Calculated properties

elemental silicon (Fd-3m), Fe interstitial at the 30° Shockley partial dislocation, Burgers vector 1/6⟨112⟩, line along ⟨110⟩, glide plane (111), core structure: glide set, with its core atoms paired along the line, one defect per 15.4 Å of line by dielectric-dependent r2SCAN hybrid on r2SCAN geometries (remark: the same calculation in r2SCAN missed its lab check; for the charge and state that HSE06 prefers) → binding energy to the dislocation in charge state +1 (positive = attractive) 0.13 eV